Calculated properties

With the Boltzmann equation for a metal (r2SCAN, scaled by Ziman's formula, with PBEsol's spin-orbit correction), we obtain for hexagonal Ba₂PdSn₃ (space group P6/mmm) (spin-orbit: if heavy) a phonon contribution to the resistivity at 77 K from Ziman's formula with the r2SCAN functional and any spin-orbit coupling (SOC) correction of 24.11 uOhm cm.

Calculations on orthorhombic Sc₄GeTe₃ (space group Cmmm) with the Boltzmann equation for a metal (r2SCAN, scaled by Ziman's formula, with PBEsol's spin-orbit correction) yield a phonon contribution to the resistivity at 77 K from Ziman's formula with the r2SCAN functional and any spin-orbit coupling (SOC) correction of 5.31 uOhm cm.